| Compound | Symmetry | System | Theory | Remark | Thin-film resistivity at 295 K (5 nm thick) [μΩ cm] | Thin-film resistivity at 295 K (10 nm thick) [μΩ cm] | Thin-film resistivity at 295 K (20 nm thick) [μΩ cm] |
|---|---|---|---|---|---|---|---|
| D1a WNi$_4$ | - | single-crystalline, (110) top surface, I ∥ [001], specularity parameter p = 0 at all surfaces | r2SCAN + a Boltzmann size-effect model | not checked against measurements; its bulk resistivity comes from a calculation that missed its lab check | 25.9 | 21.9 | 20.0 |
| MoCo2B4 | Immm | (011) top surface, current along [100], single crystal with fully diffuse surfaces | r2SCAN + a Boltzmann size-effect model | not checked against measurements; its bulk resistivity comes from a calculation that missed its lab check | 25.3 | 18.1 | 14.2 |